- TiC (titanium carbide) (Fm-3m, No. 225), Cl trapped at a vacancy of Ti, Cl next to 5 Ti and 6 C, host C displaced off the lattice sites: PBEsol on rescaled r2SCAN geometries (remark: not checked against measurements; the lowest interstitial has a host atom off its site, which may take a high barrier to reach; the lone vacancy reconstructs, with host C displaced off the lattice sites) binding energy of interstitial Cl to the vacancy (positive if they attract, without zero-point energy) 3.86 eV, binding energy of interstitial Cl to the vacancy (positive if they attract, with zero-point energy from r2SCAN) 3.86 eV
- Ti₂AlN (titanium aluminum nitride) (P6₃/mmc, No. 194), Cl trapped at a vacancy of N, Cl next to 6 Ti: r2SCAN+rVV10 on rescaled r2SCAN geometries (remark: not checked against measurements) binding energy of interstitial Cl to the vacancy (positive if they attract, without zero-point energy) 2.51 eV, binding energy of interstitial Cl to the vacancy (positive if they attract, with zero-point energy from r2SCAN) 2.49 eV
- Mo3Si (Pm-3n), Cl trapped at a vacancy of Mo, Cl next to 6 Mo and 3 Si: r2SCAN+rVV10 on rescaled r2SCAN geometries (remark: not checked against measurements) binding energy of interstitial Cl to the vacancy (positive if they attract, without zero-point energy) 5.97 eV, binding energy of interstitial Cl to the vacancy (positive if they attract, with zero-point energy from r2SCAN) 5.99 eV